Task: estimate the HSE06 result for Mg2GaSi (C2, #5).
Answer: average DOS within approximately ±0.4 eV of the Fermi level 0.168 states/eV per atom

Task: estimate the r2SCAN-L result for NiGa2Al6 (P-62m, #189).
Answer: average DOS within approximately ±0.2 eV of the Fermi level 0.216 states/eV per atom

Task: estimate the r2SCAN+rVV10 result for Ti2Mo2Se5Te3 (P3m1, #156) (+2% biaxial strain in the (0001) plane).
Answer: lattice strain perpendicular to the (0001) planes -1.053 %

Task: estimate the PET-OMAD-S (machine-learned potential) result for Si5CGe4 (I-4m2, #119).
Answer: E_form 0.18 eV atom⁻¹

Task: estimate the EAM (force field) result for TiCu2Al (Fm-3m) (+2% biaxial strain in the (110) plane).
Answer: strain-induced change in total energy 4.268 meV atom⁻¹ and average in-plane normal stress (+ tensile, − compressive) 2.238 GPa

Task: estimate the r2SCAN result for MgZnO2 (Cmmm, #65) (+0.5% biaxial strain in the (001) plane).
Answer: strain-induced change in total energy 0.233 meV atom⁻¹ and average in-plane normal stress (+ tensile, − compressive) 0.723 GPa

Q: What does HSE06 give for Y3Ag4InTe8 (C2/m, #12)?
A: The calculated E_g is 0.41 eV.

Task: estimate the PBEsol result for TiTa2V3N6 (P3m1, #156) (remark: without LO-TO splitting).
Answer: top zone-centre optical mode 662 cm^-1